When [Zn(HSO4)(H2O)5]⁺ dissolved in water (octahedral, singlet, ligand bound by 1 sulfuryl O, protonated at sulfuryl O; ligand, in any protonation state: sulfate) is calculated with ωB97M-V/SMD//B3LYP-D4 with no outer waters, the Wiberg bond order from Zn to the ligand's sulfuryl O is 0.11, the minimum Zn–water Wiberg bond order is 0.09 and the max Wiberg BO for Zn–aqua bonds is 0.12.
When [Zn(CH3O3S)(H2O)5]⁺ dissolved in water (octahedral, singlet, ligand bound by 1 sulfuryl O; ligand, in any protonation state: methanesulfonate) is calculated with ωB97M-V/SMD//B3LYP-D4 with no outer waters, the Wiberg bond order from Zn to the ligand's sulfuryl O is 0.12 and the Zn–OH2 Wiberg bond index is 0.11.